MACE-MPA-0 (machine-learned potential) predicts that tetragonal Sc₂FeSn₄Ge₂ (space group No. 139) has a minimum optical phonon frequency ω_min at the Γ point (imaginary modes negative) of 23.41 cm⁻¹. rev-vdW-DF2 gives rhombohedral BiInAs₂ (space group No. 160) a volume per atom of 25.4 Å3/atom. r²SCAN gives Zr5GaGe2 (space group I4/mcm) a density ρ of 7.053 g/cc, a nearest-neighbor distance averaged over all atoms of 2.803 Å, a lattice parameter along the a axis of 10.77 Å, a c-axis lattice parameter of 5.448 Å and a mean Ge-site bond distance (CN = 10) of 2.972 Å. GGA-PBEsol gives Ti3Ni5Al2 (space group P4/mmm) a volume per atom of 12.6 Å3/atom. LDA gives orthorhombic BeHgGe₂N₄ (space group No. 21) a DOS within ~0.2 eV of E_F of 0.159 states/eV per atom. LDA+SOC predicts that cubic CaNbS₃ (space group No. 221) has a volume per atom of 21.5 Å3/atom. GGA-PBEsol predicts that tetragonal Cu₃AsS₄ (space group No. 121) has a spectral reflectance at 589 nm of 32.19 %, an index of refraction n for 589 nm light of 3.249, an extinction coefficient k at 589 nm of 1.053, an index of refraction n for 193 nm light of 2.587 and an extinction coefficient k at 193 nm of 1.693. In experiments on Cu3AsS4 (enargite, Pmn21), the refractive index is 3.14 (greatest principal value). GGA-PBEsol predicts that cubic LiPd₂ (space group No. 227) has a volume per atom of 16.2 Å3/atom. HSE gives Mn2CrTe6 (space group C2/m) (on the lattice of V2CrTe6) a net spin moment of 0.98 μB/atom. LDA gives tetragonal CoCu₈ (space group No. 139) a DOS within ~0.2 eV of E_F of 0.731 states/eV per atom, a spin polarization ratio near the Fermi energy of -56.37 % and a largest on-site spin moment of 1.071 μ_B. mBJ predicts that tetragonal InBiV₂O₈ (space group No. 82) has a harmonic average of the effective mass of holes over crystal directions of 3.089 m_e. WC gives tetragonal Ti₄CoHg (space group No. 123) a ΔE_f of -0.24 eV/atom.